Computed values

| Crystal | Symmetry | System | Theory | Remark | Result |
|---|---|---|---|---|---|
| Li1 O4 Sc1 Ti1 | P4<sub>1</sub>22 | - | DD-r2SCANH | - | calculated bandgap energy 6.53 eV |
| Ba3 Mo1 O6 | P2<sub>1</sub>/c | - | r2SCAN meta-GGA | - | total magnetic moment per atom 0.00 μB/atom |
| Ge1 Hf1 Na2 O5 | P2<sub>1</sub>/c | - | r2SCAN+rVV10 | - | mass density 5.39 g/cm3; E<sub>compound</sub> − E<sub>competing</sub> phases 2 meV atom⁻¹; atomization energy per atom 5.63 eV/atom |
| Ce1 Fe2 P2 | I4/mmm | - | DFT (PBEsol) | - | average volume per atom 14.2 A^3/atom |
| Ca7 F48 Ge1 Te8 | R3m | - | r2SCAN0 | - | formation energy from the elements -2.83 eV/atom |
| NiCoSn2O6 | R-3 | u: Co 4.3 | r2SCAN+U with 4.3 eV on Co | - | η<sub>OER</sub> 1.25 V; ΔG(OH* → O*) 2.48 eV; Gibbs free energy of OH adsorption 1.54 eV |
| Ca1 Ge3 Ir1 | I4mm | - | r2SCAN meta-GGA | - | average vacancy-set energy 1.63 eV |
| K1 Pt4 | R-3m | - | r2SCAN meta-GGA | with spin-orbit coupling | E<sub>compound</sub> − E<sub>competing</sub> phases 56 meV atom⁻¹ |
| calcium chromate(V) (Ca<sub>3</sub>Cr<sub>2</sub>O<sub>8</sub>) | R-3c | - | HSE06 hybrid DFT | - | calculated bandgap energy 2.19 eV |
| Cu3 Ni1 (111) | Pm-3m | non-spin-polarized | r2SCAN meta-GGA | - | work function 4.89 eV |
| Hf3 Ni1 Pt2 | Pnma | neutral nickel vacancy | r2SCAN meta-GGA | - | change in net magnetic moment per vacancy 0.00 μB |
| Al9 Cu3 Ga2 O18 | P-1 | - | r2SCAN meta-GGA | - | DOS effective mass of electrons m<sub>de</sub> 0.48 m0; hole DOS mass 12.48 m0; smallest vertical gap to the next band up among states near the conduction band edge 0.73 eV; electron effective mass in the lightest direction 0.40 m0; m*<sub>e</sub> along the heaviest axis 0.55 m0; energy separation between the CBM and the opposite-spin conduction band edge 0.00 eV |
| N6 Sc2 Zr3 | C2/m | - | r2SCAN meta-GGA | - | formation energy from the elements -1.87 eV/atom |
| ilmenite-type zinc metagermanate | R-3 | - | HSE06 hybrid DFT | - | calculated bandgap energy 4.49 eV |
| Ag1 Cu1 S4 Si1 Zn1 (211) | I-4 | - | r2SCAN meta-GGA | - | surface energy 0.52 J m⁻² |
| Ag3 Bi1 Cs6 Ta2 Te12 | C2/c | - | HSE06 hybrid DFT | - | calculated E<sub>g</sub> (direct) 0.84 eV; calculated electronic band gap E<sub>g</sub> with SOC included 0.78 eV |